Computed values

rVV10 predicts that an ultrathin sheet of TlCuS (P4/nmm, tetragonal) (2-layer stack) has a cleavage energy Ecl of 0.52 J/m2. rVV10 gives an ultrathin sheet of V2CAs2 (R-3m, rhombohedral) (1 layer thick) a cleavage energy Ecl of 0.47 J/m2. SevenNet-0+D3(BJ) (machine-learned potential) gives an ultrathin sheet of Sn2PtS6 (C2/m, monoclinic) (1 layer thick) a cleavage energy Ecl of 0.39 J/m2. r²SCAN+D3(BJ) gives an ultrathin sheet of ordered GaSe0.75S0.25 (C2/m, monoclinic) (2-layer stack) a cleavage energy Ecl of 0.27 J/m2. HSE06+D3 predicts that an ultrathin sheet of C3NH5Br (P-1, triclinic) (2-layer stack) has a cleavage energy Ecl of 0.25 J/m2. r²SCAN+D3(BJ)-ATM gives an ultrathin sheet of CuNb2Se6 (C2/m, monoclinic) (1 layer thick) a cleavage energy Ecl of 0.32 J/m2. r²SCAN+rVV10 gives an ultrathin sheet of Pb2CdO2I2 (C2/m, monoclinic) (1 layer thick) a cleavage energy Ecl of 0.35 J/m2. rVV10 gives a sheet of BiSb3S3Te3 (Pm) (2 layers) a cleavage energy Ecl of 0.39 J/m2. rVV10 gives an ultrathin sheet of Ti2MnTe6 (C2/m, monoclinic) (1 layer thick) a cleavage energy Ecl of 0.45 J/m2. r²SCAN+D3(BJ) gives an ultrathin sheet of ZrSn2S4Se2 (C2/m, monoclinic) (1 layer thick) a cleavage energy Ecl of 0.30 J/m2. PET-OMAD-S+D3(BJ) (machine-learned potential) predicts that an ultrathin sheet of ordered In0.75Ga0.25Se (Cm, monoclinic) (1 layer thick) has a cleavage energy Ecl of 0.49 J/m2. rVV10 predicts that an ultrathin sheet of ordered HfS0.2Se1.6Te0.2 (Cm, monoclinic) (1 layer thick) has a cleavage energy Ecl of 0.37 J/m2. r²SCAN+D3(BJ) predicts that a sheet of GaAlSeS (P-3m1) (1 layer) has a cleavage energy Ecl of 0.26 J/m2. HSE06+D3 gives an ultrathin sheet of PtSSe (R-3m, rhombohedral) (2-layer stack) a cleavage energy Ecl of 0.37 J/m2. rVV10 gives an ultrathin sheet of WMo2S6 (Cm, monoclinic) (4-layer stack) a cleavage energy Ecl of 0.48 J/m2. HSE06+D3 predicts that an ultrathin sheet of ZrSe2Cl2 (C2/m, monoclinic) (2-layer stack) has a cleavage energy Ecl of 0.19 J/m2. r²SCAN+rVV10 gives an ultrathin sheet of GeTe (P3m1, trigonal) (3-layer stack) a cleavage energy Ecl of 0.34 J/m2. rVV10 gives an ultrathin sheet of TaMoTe4 (Pmn21, orthorhombic) (2-layer stack) a cleavage energy Ecl of 0.54 J/m2. rVV10 predicts that a sheet of CdAt2 (R-3m) (2 layers) has a cleavage energy Ecl of 0.30 J/m2. PET-MAD-S 1.6+D3(BJ) (machine-learned potential) gives an ultrathin sheet of SbSeCl (P3m1, trigonal) (3-layer stack) a cleavage energy Ecl of 0.34 J/m2. HSE06+D3 predicts that an ultrathin sheet of BiAs3S6 (P21/m, monoclinic) (2-layer stack) (remark: doubtful: the k-mesh, or the interpolation on it, may be too coarse) has a cleavage energy Ecl of 0.44 J/m2. HSE06+D3 predicts that an ultrathin sheet of ordered MoSe1.5Te0.5 (P2/m, monoclinic) (3-layer stack) has a cleavage energy Ecl of 0.37 J/m2. PET-OMAD-S+D3(BJ) (machine-learned potential) gives a sheet of InGaSe3 (P21/m) (2 layers) a cleavage energy Ecl of 0.16 J/m2. r²SCAN+rVV10 predicts that an ultrathin sheet of MnGeSe4 (P2/m, monoclinic) (2-layer stack) has a cleavage energy Ecl of 0.31 J/m2.